Simulation summary

Task: estimate the HSE06 on r2SCAN geometries result for Sn-doped 4H-SiC (P6₃mc, 1.3×10²¹ cm⁻³, 2.78% of C sites substituted) (neutral dopant in a periodic supercell, hexagonal site with 4 Si neighbors, undoped r2SCAN lattice parameters, 3m site symmetry, without SOC) (remark: not checked against measurements; another form is close in energy, and other methods may prefer it; the valence band edge is ill-defined).
Answer: calculated mean energy of the second-lowest Sn p level in the gap (above the valence band edge) 0.510 eV, calculated bottom of the second-lowest Sn p level in the gap (above the valence band edge) 0.400 eV, calculated top of the second-lowest Sn p level in the gap (above the valence band edge) 0.540 eV, filling of the second-lowest Sn p level in the gap 100 % and share on Sn of the second-lowest Sn p level in the gap 33 %